DFT results

r2SCAN predicts that Ba3P3O10Br (space group P212121) has an average electron effective mass of 0.50 m_0.

r2SCAN+U predicts that MnNi$_3$Na$_4$O$_8$ (space group C2/m, #12) has an average electron effective mass of 3.10 m_0.

r2SCAN+rVV10 predicts that CaSnH$_{12}$P$_6$O$_{12}$ (space group R$\bar{3}$, #148) has an average electron effective mass of 4.00 m_0.

r2SCAN gives Cs3Mg2HgF9 (space group P-3m1) an average electron effective mass of 0.93 m_0.

r2SCAN predicts that Cu1 Ho3 S7 Si1 (space group P63) has an average electron effective mass of 0.81 m_0.

r2SCAN predicts that CaLuIO6 (space group P-31c) has an average electron effective mass of 0.71 m_0.

r2SCAN predicts that HfAg$_2$S$_3$ (space group C2/m, #12) has an average electron effective mass of 1.30 m_0.

r2SCAN predicts that CdBa$_2$F$_6$ (space group Immm, #71) has an average electron effective mass of 0.61 m_0.

r2SCAN predicts that La3YO6 (space group R-3) has an average electron effective mass of 0.63 m_0.

r2SCAN+rVV10 gives C12H8F2N2O2 (space group P-1) an average electron effective mass of 7.60 m_0.

r2SCAN gives NaYC$_2$O$_6$ (space group C2/c, #15) an average electron effective mass of 1.20 m_0.

r2SCAN+rVV10 predicts that Ca$_8$As$_5$Cl (space group I$\bar{4}$, #82) has an average electron effective mass of 0.73 m_0.